Task: estimate the r2SCAN shifted to the HSE06 gap result for Rb<sub>2</sub>KRhF<sub>6</sub> in I4/m.
Answer: onset of direct absorption at 1 per μm 4.90 eV, calculated onset above band gap 0.21 eV, onset of direct absorption at 10 per μm 8.18 eV, direct absorption at 589 nm 0.00 per μm and efficiency of an ideal solar cell 0.5 μm thick by direct absorption 0.0 %

Task: estimate the r2SCAN shifted to the HSE06 gap result for BaYMgNbO<sub>6</sub> in P1.
Answer: onset of direct absorption at 1 per μm 5.17 eV, calculated onset above band gap 0.15 eV, onset of direct absorption at 10 per μm 5.37 eV, direct absorption at 589 nm 0.00 per μm and efficiency of an ideal solar cell 0.5 μm thick by direct absorption 0.0 %

Task: estimate the r2SCAN+rVV10 shifted to the HSE06 gap result for BiCdInCl<sub>6</sub> in P-31c.
Answer: onset of direct absorption at 1 per μm 3.67 eV, calculated onset above band gap 0.12 eV, onset of direct absorption at 10 per μm 3.82 eV, direct absorption at 589 nm 0.00 per μm and efficiency of an ideal solar cell 0.5 μm thick by direct absorption 0.6 %

Task: estimate the r2SCAN shifted to the HSE06 gap result for AmAsO<sub>4</sub> in I4<sub>1</sub>/a.
Answer: onset of direct absorption at 1 per μm 3.59 eV, calculated onset above band gap 0.04 eV, onset of direct absorption at 10 per μm 3.67 eV, direct absorption at 589 nm 0.00 per μm and efficiency of an ideal solar cell 0.5 μm thick by direct absorption 0.7 %

Q: What does r2SCAN+rVV10 shifted to the HSE06 gap give for Sr<sub>4</sub>OBr<sub>6</sub> in P6<sub>3</sub>mc?
A: The onset of direct absorption at 1 per μm is 5.80 eV, the calculated onset above band gap is 0.07 eV, the onset of direct absorption at 10 per μm is 6.52 eV, the direct absorption at 589 nm is 0.00 per μm and the efficiency of an ideal solar cell 0.5 μm thick by direct absorption is 0.0 %.

Task: estimate the r2SCAN shifted to the HSE06 gap result for CsHSO4 in P21/c.
Answer: onset of direct absorption at 1 per μm 8.71 eV, calculated onset above band gap 1.33 eV, onset of direct absorption at 10 per μm 9.24 eV, direct absorption at 589 nm 0.00 per μm and efficiency of an ideal solar cell 0.5 μm thick by direct absorption 0.0 %

Q: What does r2SCAN+rVV10 shifted to the HSE06 gap give for Lu<sub>2</sub>Te<sub>5</sub>O<sub>13</sub> in P-1?
A: The onset of direct absorption at 1 per μm is 4.32 eV, the calculated onset above band gap is 0.16 eV, the onset of direct absorption at 10 per μm is 4.50 eV, the direct absorption at 589 nm is 0.00 per μm and the efficiency of an ideal solar cell 0.5 μm thick by direct absorption is 0.0 %.

Task: estimate the r2SCAN+U shifted to the HSE06 gap result for Na<sub>2</sub>CaMoF<sub>8</sub> in Pmmm.
Answer: onset of direct absorption at 1 per μm 4.65 eV, calculated onset above band gap 1.36 eV, onset of direct absorption at 10 per μm 6.01 eV, direct absorption at 589 nm 0.00 per μm and efficiency of an ideal solar cell 0.5 μm thick by direct absorption 0.0 %

Task: estimate the r2SCAN shifted to the HSE06 gap result for LiGaSeS in Cc.
Answer: onset of direct absorption at 1 per μm 3.70 eV, calculated onset above band gap 0.09 eV, onset of direct absorption at 10 per μm 4.23 eV, direct absorption at 589 nm 0.00 per μm and efficiency of an ideal solar cell 0.5 μm thick by direct absorption 0.6 %

Task: estimate the r2SCAN shifted to the HSE06 gap result for K2UW2O10 in Pnma.
Answer: onset of direct absorption at 1 per μm 4.31 eV, calculated onset above band gap 0.29 eV, onset of direct absorption at 10 per μm 4.61 eV, direct absorption at 589 nm 0.00 per μm and efficiency of an ideal solar cell 0.5 μm thick by direct absorption 0.0 %

Task: estimate the r2SCAN+rVV10 shifted to the HSE06 gap result for Ba<sub>2</sub>ZrSe<sub>4</sub> in P2<sub>1</sub>/m.
Answer: onset of direct absorption at 1 per μm 2.97 eV, calculated onset above band gap 0.21 eV, onset of direct absorption at 10 per μm 3.44 eV, direct absorption at 589 nm 0.00 per μm and efficiency of an ideal solar cell 0.5 μm thick by direct absorption 4.7 %

Q: What does r2SCAN shifted to the HSE06 gap with spin–orbit coupling give for Ba<sub>2</sub>BiScO<sub>5</sub> in Cmc2<sub>1</sub>?
A: The onset of direct absorption at 1 per μm is 3.13 eV, the calculated onset above band gap is 0.33 eV, the onset of direct absorption at 10 per μm is 3.98 eV, the direct absorption at 589 nm is 0.00 per μm and the efficiency of an ideal solar cell 0.5 μm thick by direct absorption is 2.8 %.

Task: estimate the r2SCAN shifted to the HSE06 gap result for PbCd(BO<sub>3</sub>)<sub>2</sub> in R-3.
Answer: onset of direct absorption at 1 per μm 3.53 eV, calculated onset above band gap 0.71 eV, onset of direct absorption at 10 per μm 4.14 eV, direct absorption at 589 nm 0.00 per μm and efficiency of an ideal solar cell 0.5 μm thick by direct absorption 0.9 %

Task: estimate the r2SCAN shifted to the HSE06 gap result for Rb<sub>2</sub>KMg<sub>2</sub>H<sub>7</sub> in I4/mmm.
Answer: onset of direct absorption at 1 per μm 4.64 eV, calculated onset above band gap 0.23 eV, onset of direct absorption at 10 per μm 5.03 eV, direct absorption at 589 nm 0.00 per μm and efficiency of an ideal solar cell 0.5 μm thick by direct absorption 0.0 %

Q: What does r2SCAN+rVV10 shifted to the HSE06 gap give for KMgNpCl<sub>6</sub> in P-31c?
A: The onset of direct absorption at 1 per μm is 5.03 eV, the calculated onset above band gap is 1.09 eV, the onset of direct absorption at 10 per μm is 5.14 eV, the direct absorption at 589 nm is 0.00 per μm and the efficiency of an ideal solar cell 0.5 μm thick by direct absorption is 0.0 %.

Task: estimate the r2SCAN+rVV10 shifted to the HSE06 gap result for ReO<sub>3</sub>Cl in P2<sub>1</sub>/c.
Answer: onset of direct absorption at 1 per μm 5.16 eV, calculated onset above band gap 0.08 eV, onset of direct absorption at 10 per μm 5.26 eV, direct absorption at 589 nm 0.00 per μm and efficiency of an ideal solar cell 0.5 μm thick by direct absorption 0.0 %

Task: estimate the r2SCAN shifted to the HSE06 gap with spin–orbit coupling result for Bi(HF)(BF<sub>4</sub>)<sub>2</sub>F in P2<sub>1</sub>/m.
Answer: onset of direct absorption at 1 per μm 5.95 eV, calculated onset above band gap 0.02 eV, onset of direct absorption at 10 per μm 5.96 eV, direct absorption at 589 nm 0.00 per μm and efficiency of an ideal solar cell 0.5 μm thick by direct absorption 0.0 %

Q: What does r2SCAN shifted to the HSE06 gap with spin–orbit coupling give for Rb2AgBiF6 in P21/c?
A: The onset of direct absorption at 1 per μm is 4.38 eV, the calculated onset above band gap is 0.41 eV, the onset of direct absorption at 10 per μm is 4.48 eV, the direct absorption at 589 nm is 0.00 per μm and the efficiency of an ideal solar cell 0.5 μm thick by direct absorption is 0.0 %.

Q: What does r2SCAN shifted to the HSE06 gap give for Sc11Nb3O24 in P1?
A: The onset of direct absorption at 1 per μm is 4.91 eV, the calculated onset above band gap is 0.11 eV, the onset of direct absorption at 10 per μm is 5.15 eV, the direct absorption at 589 nm is 0.00 per μm and the efficiency of an ideal solar cell 0.5 μm thick by direct absorption is 0.0 %.

Task: estimate the r2SCAN shifted to the HSE06 gap result for FrBiF<sub>6</sub> in R-3.
Answer: onset of direct absorption at 1 per μm 5.41 eV, calculated onset above band gap 0.27 eV, onset of direct absorption at 10 per μm 5.63 eV, direct absorption at 589 nm 0.00 per μm and efficiency of an ideal solar cell 0.5 μm thick by direct absorption 0.0 %

Task: estimate the r2SCAN shifted to the HSE06 gap result for BaAg<sub>2</sub>GeF<sub>8</sub> in P2/m.
Answer: onset of direct absorption at 1 per μm 5.29 eV, calculated onset above band gap 1.46 eV, onset of direct absorption at 10 per μm 7.30 eV, direct absorption at 589 nm 0.00 per μm and efficiency of an ideal solar cell 0.5 μm thick by direct absorption 0.0 %

Q: What does r2SCAN+U+rVV10 shifted to the HSE06 gap give for CsTl<sub>2</sub>VCl<sub>6</sub> in R-3?
A: The onset of direct absorption at 1 per μm is 3.65 eV, the calculated onset above band gap is 0.80 eV, the onset of direct absorption at 10 per μm is 3.79 eV, the direct absorption at 589 nm is 0.00 per μm and the efficiency of an ideal solar cell 0.5 μm thick by direct absorption is 1.6 %.

Task: estimate the r2SCAN+rVV10 shifted to the HSE06 gap result for BiCmBr<sub>6</sub> in C2.
Answer: onset of direct absorption at 1 per μm 4.52 eV, calculated onset above band gap 0.24 eV, onset of direct absorption at 10 per μm 4.90 eV, direct absorption at 589 nm 0.00 per μm and efficiency of an ideal solar cell 0.5 μm thick by direct absorption 0.0 %

Task: estimate the r2SCAN shifted to the HSE06 gap result for LiThF<sub>5</sub> in I4<sub>1</sub>/a.
Answer: onset of direct absorption at 1 per μm 9.41 eV, calculated onset above band gap 0.05 eV, onset of direct absorption at 10 per μm 9.57 eV, direct absorption at 589 nm 0.00 per μm and efficiency of an ideal solar cell 0.5 μm thick by direct absorption 0.0 %